DFT results

crystal  system  functional  remark  result
(2×1)-reconstructed Si(100) carrying one H on every dimer atom  etch step (*Si)SiCl3 + HCl(g) → *SiH + SiCl4(g) (HCl breaking the last Si-Si back bond; once the site has reacted with 2 HCl), cell area 1.18 nm²  r²SCAN+rVV10  this method missed its lab check on barriers; a lower path may exist; other bonds change too  activation barrier (from the adsorbed state) 2.22 eV; transition-state energy (relative to the separated reactants) 2.06 eV; reverse barrier (from the adsorbed products) 1.68 eV
bare TiN(100)  reaction MoF6 → MoF6* (between the inhibitors) at a full inhibitor layer of aniline (bound by aniline → C6H6N* + ½ H2; 4.5 per nm²), less one molecule per cell,, 1.78 nm² cell  optB88-vdW//r²SCAN+rVV10  not checked against measurements; the adsorbed precursor is ionized, so this holds only at about one per cell; the top may be a constrained point on the way into the layer  activation barrier (from the adsorbed state) 0.06 eV
hydrogen-terminated Si(001)-2×1 surface  reaction H* + H* → H2(g) (recombinative desorption) at neighbouring atoms of two dimers in one row (Ge-H and Ge-H), surface supercell of 2.36 nm²  RPBE//r²SCAN+rVV10  r2SCAN+rVV10 missed its lab check on barriers  activation barrier 1.41 eV; reverse barrier (from the adsorbed products) -0.02 eV; overall barrier (largest rise from any state to a later one, desorption included) 1.43 eV
amorphous SiO2 with 4.1 Si-CH3 per nm²  etch step (*O)3Si(CH3) + HF(g) + NH3(g) → (*O)2SiF(CH3) + *OH + NH3(g) (HF breaking the Si-O back bond, with NH3 as the proton's relay), at the Si that starts bonded to O at 1.62, O at 1.64, O at 1.67 and C at 1.85 Å, whose 1.62 Å bond breaks, 1.45 nm² cell  RPBE//r²SCAN+rVV10  r2SCAN+rVV10 missed its lab check on barriers; may include the release of crowding strain; one patch of a glass that a learned potential made; one site of one small amorphous model  activation barrier (from the adsorbed state) 0.91 eV; transition-state energy (relative to the separated reactants) 0.35 eV; reverse barrier (from the adsorbed products) 0.47 eV
otherwise H-covered 4H-SiC(000-1)  reaction NH3(g) → NH2* + H* (dissociative adsorption) at two neighbouring top atoms (bare C and bare C), 0.98 nm² cell  rev-vdW-DF2//r²SCAN+rVV10  r2SCAN+rVV10 missed its lab check on barriers; a spin crossing wasn't calculated  activation barrier (from the adsorbed state) 0.02 eV; transition-state energy (relative to the separated reactants) -1.22 eV; reverse barrier 1.87 eV
(0001) face of beta-Si3N4 carrying 6.0 NH2 and 6.0 NH groups per square nanometer  etch step (*N)2(*NH)SiF + H2S(g) → (*N)2SiF(SH)···*NH2 (H2S adding across the Si-N back bond (to *NH)), in-plane cell area of 1.50 nm²  HSE06-D3(BJ)//r²SCAN+rVV10 with a ωB97M-V cluster correction  r2SCAN+rVV10 missed its lab check on barriers  activation barrier (from the adsorbed state) 1.42 eV; transition-state energy (relative to the separated reactants) 1.11 eV; reverse barrier (from an intermediate) 0.82 eV; overall barrier (largest rise from any state to a later one) 1.42 eV
hydroxylated monoclinic HfO2(-111) surface with terminal and bridging OH densities of 2.3 and 2.3 nm⁻², respectively  reaction O-H* + SiMe3(NC4H8) → O-SiMe3* + pyrrolidine (first ligand exchange), surface supercell of 1.31 nm²  r²SCAN+rVV10  this method missed its lab check on barriers; a lower path may exist; the barrier may be largely the molecule's release from another site  activation barrier (from the adsorbed state) 1.13 eV; transition-state energy (relative to the separated reactants) -0.25 eV; reverse barrier (from the adsorbed products) 1.36 eV; overall barrier (largest rise from any state to a later one, desorption included) 1.13 eV
bare Ru(0001) surface  reaction HfCp2Cl2 → C10H9Cl2Hf* + H* (by C-H scission; HfCp2Cl2 = dichlorobis(cyclopentadienyl)hafnium), supercell area of 1.01 nm²  rev-vdW-DF2//r²SCAN+rVV10  r2SCAN+rVV10 missed its lab check on barriers; a higher saddle may lie on the way; a lower path may exist; other bonds change too  activation barrier (from the adsorbed state) 0.06 eV; transition-state energy (relative to the separated reactants) -1.61 eV; largest barrier from a minimum on the path itself 0.16 eV
Ge(111) with one Cl on each top Ge atom  etch step (*Ge)3GeCl + HCl(g) → (*Ge)2GeCl2 + *GeH (HCl breaking the Ge-Ge back bond), cell area 1.25 nm²  RPBE//r²SCAN+rVV10  r2SCAN+rVV10 missed its lab check on barriers  activation barrier (from the adsorbed state) 3.13 eV; transition-state energy (relative to the separated reactants) 3.18 eV; reverse barrier 1.13 eV; overall barrier (largest rise from any state to a later one) 3.18 eV
Cu2O(100) with 5.6 bridging OH per nm² (a model of copper's native oxide)  reaction C5H7O2* + H* → Hacac at a full inhibitor layer of acetylacetone (enol) (bound by Hacac + OH* → C5H7O2* + H2O; 2.8 per nm²), 1.43 nm² cell  rev-vdW-DF2//r²SCAN+rVV10  r2SCAN+rVV10 missed its lab check on layers' densities and losses; the saddle may be that of another motion  activation barrier 1.81 eV
bare W(110) surface  reaction [C2H3O2]* + MoOCl4 → Cl* + [C2H3O2]MoOCl3* at a full inhibitor layer of acetic acid (bound by AcOH → C2H3O2* + ½ H2; 7.4 per nm²), supercell area of 1.48 nm²  optB88-vdW//r²SCAN+rVV10  not checked against measurements; from a constrained structure, not a true saddle; its electronic state is in doubt; the adsorbed precursor is ionized, so this holds only at about one per cell  activation barrier (from the adsorbed state) 4.35 eV